At the rev-vdW-DF2 level, SiBr2I on the Si/Ti-terminated C54 TiSi2(131) surface (a < b < c setting) (remark: some starts fell apart, so it may be short-lived) shows a d_min(Si–Ti), adsorbate Si to surface Ti of 2.53 Å, a shortest bond from adsorbate Si to surface Si of 2.90 Å, a d_min(Br–Ti), adsorbate Br to surface Ti of 2.51 Å, a d_min(I–Ti), adsorbate I to surface Ti of 2.82 Å, a max. Br-Si bond length (adsorbate) of 2.65 Å and a Si–I bond length in the adsorbate of 2.77 Å.

At the rev-vdW-DF2 level, the SiH3I adsorbate on the Si termination of TiSi(210) (axis convention b < c < a) shows a d_min(Si–Ti), adsorbate Si to surface Ti of 2.56 Å, a shortest bond from adsorbate Si to surface Si of 2.61 Å, a d_min(H–Ti), adsorbate H to surface Ti of 1.84 Å, a d_min(I–Ti), adsorbate I to surface Ti of 2.91 Å, a max. Si-H bond length (adsorbate) of 1.64 Å and a Si–I bond length in the adsorbate of 2.77 Å.